Calculated properties

With PBE, we obtain for CdGeAs2 (Amm2) (-2% biaxial strain in the (001) plane) a mean atomic volume of 26.4 Å^3/atom.